First-principles data

MgO (Fm-3m), S on O's site, net spin 0 μB at charge +4 and 1 μB at charge +3 / HSE06 + one-dimensional multiphonon theory (remark: one charge is never the lowest (negative U); an unsure charge correction; the carrier changes its orbital on the way; one vibration describes it poorly; from an extrapolated curve; other routes probably dominate; such values missed their lab check badly, and real capture can be far faster) / electron capture cross section by direct multiphonon emission at 300 K for the defect in charge state +4: 7.3e-21 cm² / electron capture cross section by direct multiphonon emission at 150 K for the defect in charge state +4: 1.8e-21 cm² / electron capture cross section by direct multiphonon emission at 450 K for the defect in charge state +4: 5.4e-20 cm² / electron capture coefficient C_n at 300 K by direct multiphonon capture, initial charge state +4: 1.4e-13 cm³/s / E_a of the electron capture cross section around 300 K, defect initially in charge state +4: 0.10 eV
the gas-phase dissociative ionization e⁻ + GaMe(OH2) → Ga(OH2)⁺ + CH3 + 2 e⁻ / r2SCAN-D4//ωB97X-D3(BJ) (remark: not checked against measurements) / thermodynamic threshold (T = 0 K): 7.76 eV
a (111) superlattice of perovskite SrTiO3 and BaTiO3, 1 and 3 cation planes in turn, stress-free, space group R3m / r2SCAN+rVV10 (remark: not checked against measurements) / O character of the VBM: 0.99 / proportion of the conduction band edge derived from titanium states: 0.90 / proportion of the conduction band edge derived from oxygen states: 0.08
LaPt4Ge12 (Im-3), r2SCAN structure / r2SCAN with spin–orbit coupling / ρ₀ × λ, isotropic constant electron mean free path: 20.4 ×10⁻¹⁶ Ω m²
neutral Br atom interacting with a neutral Rb atom in vacuum, lowest state found, E(AB) − E(A) − E(B) / scalar-relativistic PBE0 (remark: not checked against measurements) / V(r = 1.3 Å): 57.12 eV / V(r = 1.4 Å): 40.18 eV / V(r = 1.5 Å): 28.56 eV / V(r = 1.6 Å): 20.33 eV / V(r = 1.8 Å): 8.870 eV / V(r = 2 Å): 2.522 eV
atomic hydrogen adsorbed on molybdenum (110) with boron preadsorbed at 23.2 atoms/nm², slab cell with a surface area of 1.12 nm² / rev-vdW-DF2 / net adsorbate charge (Bader partitioning of the electron density): -0.45 e / work-function difference between the surface with and without the adsorbate: -0.07 eV / largest harmonic frequency of the adsorbed species: 2369 cm-1
gas-phase electron-impact dissociative ionization SnH2(NH3) + e⁻ → NH3⁺ + SnH2 + 2e⁻ / B2GP-PLYP-D3(BJ)//ωB97X-D3(BJ) (remark: not checked against measurements) / thermodynamic threshold (T = 0 K): 10.86 eV
Ni2YB2 (C2/c), r2SCAN-relaxed structure, b < c < a / LAK + Boltzmann transport with a constant mean free path (remark: the same calculation in r2SCAN missed its lab check; so anisotropic that a polycrystal's value can lie far from the mean) / orientationally averaged weak-field ordinary Hall coefficient at 295 K: 0.553 ×10⁻¹⁰ m³/C
bcc W(110) under a thin melt-quenched Ta layer, areal atomic density of layer 28 nm⁻², 2 samples averaged, 114 Å² periodic surface cell / r²SCAN (remark: not checked against measurements; a learned potential made the layer; so thin a layer can crystallize, which makes the result depend on the cell; the samples are probably one ordered structure) / fraction of reflected electrons with conserved in-plane wavevector: 1 / interband reflection fraction for electrons: 0.02
amorphous oxide with a metal composition of In:Ga:Zn = 1:3:2, Ga atom (bonded to 5 O; 3.97 Å from the defect) at interstitial H (charge -1; as H on metal; nearest metals In at 1.7 Å, Zn at 1.9 Å, Ga at 2.3 Å, Ga at 2.9 Å and In at 3.3 Å) / LAK on r2SCAN geometries (remark: such values missed their lab check; a learned potential made the glass; usually not the lowest form at this charge) / ⁷¹Ga quadrupole coupling constant (C_Q): -7.9 MHz
first-order saddle point along the gas-phase oxidative-addition pathway from RhCl(PF3) + N2H4 to Rh(NH2)2Cl(PF3), triplet pathway / ωB97X-D3(BJ) / N–N distance of the bond being broken: 1.87 Å / Mayer bond index of the cleaving N–N bond: 0.64 / Rh-N distance (shorter forming bond): 2.02 Å / Rh-N Mayer bond order (shorter forming bond): 0.61 / Rh-N distance (longer forming bond): 2.06 Å / Rh-N Mayer bond order (longer forming bond): 0.65
S solute atom at a CSL interface of Rh(111) and Ti(0001), 1 solute per 1.00 nm², 16:13 surface unit cell match, twist angle 13.9°, Ti strain 1.6% and 1.6% / RPBE (remark: not checked against measurements; an idealized interface, with no sites tried inside the Ti; a lower, rearranged form isn't counted) / solute binding energy at the most stable site relative to a substitutional site in bulk Rh, negative if bound: -1.08 eV
the gas-phase dissociative ionization e⁻ + W(CF3)F5 → WF5 + CF3⁺ + 2 e⁻ / r2SCAN-D4//ωB97X-D3(BJ) (remark: not checked against measurements) / thermodynamic threshold (T = 0 K): 11.09 eV
Sn2Au (Pbca), relaxed using the r2SCAN functional, a the shortest axis and c the longest / PBEsol + Boltzmann transport with a constant mean free path (remark: the same calculation in r2SCAN missed its lab check; the mean Hall coefficient's sign depends on the scattering that is assumed) / ordinary Hall coefficient for B ∥ a and ω_cτ ≪ 1 at 295 K (R_H < 0 for electrons): 9.04 ×10⁻¹⁰ m³/C / low-field ordinary Hall constant at 295 K for a field applied along the b direction (positive if hole-like): 1.37 ×10⁻¹⁰ m³/C / R_H (ordinary, B → 0, B ∥ c, T = 295 K, negative if electron-like): -3.68 ×10⁻¹⁰ m³/C / orientationally averaged weak-field ordinary Hall coefficient at 295 K: 2.24 ×10⁻¹⁰ m³/C
the gas-phase reaction Ir(MeCp)(chd) + H2 → IrH(chd) + MeCpH, chd: 1,3-cyclohexadiene / transition-state theory on PBE0-D3(BJ) (remark: not checked against measurements; the saddle lies below the separated products; oxidative addition wasn't searched) / log10 of the pseudo-first-order rate constant in s⁻¹ at 100 Pa of co-reactant and 200 °C: -16.1 / log10 of the pseudo-first-order rate constant in s⁻¹ at 100 Pa of co-reactant and 300 °C: -11.5 / log10 of the pseudo-first-order rate constant in s⁻¹ at 100 Pa of co-reactant and 400 °C: -8.2
CHCNH2 adsorbate on the Ni/Si-terminated NiSi(111) facet / detailed balance with unit sticking on optB88-vdW//rev-vdW-DF2 (remark: the same calculation in rev-vdW-DF2 missed its lab check on binding energies) / log10 of the thermal desorption rate constant k_des in s⁻¹ at 200 °C: -14.1 / log10 of the thermal desorption rate constant k_des in s⁻¹ at 300 °C: -8.4 / log10 of the thermal desorption rate constant k_des in s⁻¹ at 400 °C: -4.5
amorphous SiO2 with 4.1 OH per nm², adsorbed product of the step O-H* + O-SiH2I* → (O)2SiH2* + HI (earlier: SiH2I2 binds at O-H and loses I as HI), coverage 0.69 per nm² / r2SCAN on r2SCAN+rVV10 geometries (remark: one small patch, and a learned potential made the glass; the surface is metastable, as it has a lower form; the product may have lower forms) / ΔVL on adsorption with respect to the adsorbate-free substrate: 0.02 eV
N on O's site in amorphous In-Ga oxide (In:Ga = 2:1), at an O site originally bonded to In at 2.08 Å, In at 2.14 Å, In at 2.15 Å, In at 2.40 Å / r²SCAN (remark: a learned potential made the glass; not checked against measurements, and a related check on crystals missed; one site in one model) / E(1+/1-) - E_VBM: 0.82 eV
reaction [Fe(H2O)6]³⁺ + C2H6O7P2²⁻ ⇌ [Fe(C2H7O7P2)(OH)(H2O)4]⁺ + H2O in aqueous solution, ligand, in any protonation state: 1-hydroxyethane-1,1-diphosphonate / ωB97M-V/SMD//B3LYP-D4 with no outer waters (remark: this method missed its lab check; the method's mean absolute error on like measurements is 8.1 log units) / base-10 logarithm of the binding constant K at 25 °C: 23.1 / standard Gibbs free energy of reaction at 25 °C: -132.1 kJ/mol
w-InN, phosphorus-for-indium substitution / HSE06 / nearest-neighbour P–N distance, charge state +2: 1.71 Å / P dopant offset from the lattice site at q = +2: 0.00 Å
gaseous MoCl4Br⁺, cation of: bromotetrachloromolybdenum / ωB97M-V//ωB97X-D3(BJ) / spin multiplicity of the ground state: 1
magnesium- and hafnium-codoped wurtzite AlN, with 25% and 25% of cation sites occupied, respectively, cell and ions relaxed to zero stress, one Al24Mg12Hf12N48 SQS cell, single ferroelectric domain / GGA-PBEsol (remark: not checked against measurements) / C11: 260 GPa / C12: 136 GPa / C13: 126 GPa / C33: 134 GPa / C44: 93 GPa
clean (100) surface of TiN, C atom (in CH3O2S; bonded to 3 H and S) of reacted MeSO3H (split into CH3O2S (on Ti) and OH (on Ti)), adsorbate coverage of 0.86 per nm² / r2SCAN ΔSCF on r2SCAN+rVV10 geometries (remark: not checked against measurements; other products may be lower; the hole is probably overscreened in this small cell) / core-level C 1s binding-energy shift (relative to C bonded to 3 H and S in gaseous MeSO3H, after adding the adsorbate-free surface's work function): -3.33 eV / final-state (screening) part of the C 1s shift (relative to C bonded to 3 H and S in gaseous MeSO3H, after adding the adsorbate-free surface's work function): -2.21 eV
O vacancy with added N near the interface of orthorhombic Hf0.5Zr0.5O2(100) on amorphous SiO2, 0.3 Å deep in the o-phase Hf0.5Zr0.5O2, relative to interface 1 / HSE06 (remark: one site in one model) / M_tot (spin) for charge state +3: 2 μ_B / minimum bond length at the N atom (N–O bond), charge state +3: 1.209 Å / IAO-based partial atomic charge on N at total charge +3: -0.17 e / max. Hirshfeld spin per atom (N, q = +3): 0.94 μ_B